Calculations on Ba3LaCu3NiO8 (space group C2/c) with r2SCAN yield a total magnetic moment per atom of 0.00 μ_B/atom.

With r2SCAN, we obtain for Cu1 F7 Mn1 Sr1 (space group C2/c, monoclinic) a total magnetic moment per atom of 0.30 μ_B/atom.

With r2SCAN, we obtain for Ge1 N4 Ti1 Zn2 (space group I-4, tetragonal) a total magnetic moment per atom of 0.00 μ_B/atom.

Calculations on sperrylite (platinum diarsenide) with r2SCAN+rVV10 yield a total magnetic moment per atom of 0.00 μ_B/atom.

With r2SCAN+rVV10, we obtain for Ba1 Hg1 K2 Sb2 (space group Pmc2$_1$, orthorhombic) a total magnetic moment per atom of 0.00 μ_B/atom.

Calculations on barium difluoride (BaF$_2$) (space group P2$_1$/m, monoclinic) with HSE06 yield a total magnetic moment per atom of 0.00 μ_B/atom.

With PBE, we obtain for BiF3 (space group R-3) a total magnetic moment per atom of 0.00 μ_B/atom.

Calculations on As2 Cu1 La1 Zn1 (space group P3m1, trigonal) with PBE yield a total magnetic moment per atom of 0.00 μ_B/atom.

Calculations on Ca1 I4 Ra1 (space group P2/c, monoclinic) with HSEsol yield a total magnetic moment per atom of 0.00 μ_B/atom.

Calculations on Ba1 Bi2 Hf1 O6 (space group R3, rhombohedral) with r2SCANh yield a total magnetic moment per atom of 0.00 μ_B/atom.

With r2SCAN, we obtain for K3 O4 Rh1 (space group I-42m, tetragonal) a total magnetic moment per atom of 0.00 μ_B/atom.

With PBE, we obtain for Be2 Pt3 Y1 (space group P6/mmm, hexagonal) a total magnetic moment per atom of 0.00 μ_B/atom.

With r2SCAN+U, we obtain for Cr1 Ga1 O6 W1 (space group P321, trigonal) a total magnetic moment per atom of 0.00 μ_B/atom.

Calculations on ordered Na$_{0.5}$Li$_{0.5}$TaO$_3$ (space group P-31m, trigonal) with r2SCAN yield a total magnetic moment per atom of 0.00 μ_B/atom.

With r2SCAN, we obtain for Er2Mo2C3 (space group C2/m) (remark: 4f moments left out) a total magnetic moment per atom of 0.00 μ_B/atom.

With r2SCAN+rVV10, we obtain for zircon-type europium(III) arsenate (remark: the magnetic order is undecided) a total magnetic moment per atom of 1.00 μ_B/atom.

Calculations on As4 K1 Nd1 Ru4 (space group C2/m, monoclinic) with r2SCAN (remark: 4f moments left out) yield a total magnetic moment per atom of 0.00 μ_B/atom.

Calculations on Sr2ZnO2Br2 (space group P-3m1) with HSEsol yield a total magnetic moment per atom of 0.00 μ_B/atom.

With r2SCAN, we obtain for Al1 W7 (space group P4/mmm, tetragonal) a total magnetic moment per atom of 0.00 μ_B/atom.

With r2SCAN, we obtain for Ga1 Mn2 O4 (space group Cm, monoclinic) a total magnetic moment per atom of 0.00 μ_B/atom.

With r2SCAN+rVV10, we obtain for cubic caesium silver bismuth iodide a total magnetic moment per atom of 0.00 μ_B/atom.

With r2SCAN, we obtain for Co2 Ni1 Y1 (space group R-3m, rhombohedral) a total magnetic moment per atom of 0.00 μ_B/atom.

With r2SCAN+rVV10, we obtain for Bi1 Lu1 O6 Ra2 (space group Fm-3m, cubic) a total magnetic moment per atom of 0.00 μ_B/atom.

With r2SCAN+U, we obtain for Ni3IrO6 (space group R-3) a total magnetic moment per atom of 0.30 μ_B/atom.